Simulation summary

Q: What does PBE give for a (101)-oriented surface of ThCr2Si2-type BaFe2As2 (film thickness 3.8 Å) (remark: doubtful)?
A: The specific surface energy is 1.09 J m⁻².

Q: What does PBEsol give for a bismuth-on-silicon substitution (BiSi) (11-fold site) in Fe3Al2Si3 (P-1) (1 out of 12)?
A: The total spin moment per cell is 0.996 μB and the largest local magnetic moment (spin contribution) is 0.363 μB.

Task: estimate the PBEsol result for a (11-20)-oriented surface of TaNbC (P3m1) (film thickness 6.2 Å).
Answer: calculated bandgap 0.00 eV

Task: estimate the PBE result for a (11-20)-oriented surface of Ge6SiC (P3m1) (film thickness 3.9 Å).
Answer: specific surface energy 0.52 J m⁻²

Q: What does LDA give for a (11-20)-oriented surface of yuanjiangite (AuSn) (film thickness 4.3 Å)?
A: The D(E) averaged from about 0.2 eV below to about 0.2 eV above EF is 0.428 states/eV per atom.

Task: estimate the rev-vdW-DF2 result for a two-dimensional crystal of AsN (Cmc2_1) (3 layers thick).
Answer: valence band maximum below the vacuum level 5.11 eV

Q: What does PBE give for LiNaAg2O2 (C2/c)?
A: The mass density is 5.197 g cm⁻³, the average nearest-neighbour interatomic distance is 2.110 Å, the a-axis lattice constant is 11.24 Å, the unit-cell edge length b is 6.015 Å, the unit cell dimension c is 5.833 Å and the angle β between the conventional lattice vectors a and c is 115.9 degrees.

Q: What does LDA give for a carbon-on-nitrogen substitution (CN) (site 2 of 6) in InGa5N6 (P3m1) (16.7% C substitution)?
A: The a-axis lattice constant is 3.204 Å, the unit cell dimension c is 16.05 Å, the average nearest-neighbor distance at the 4-coordinate dopant site is 1.992 Å and the per-atom volume change ΔV/V0 is 1.419 %.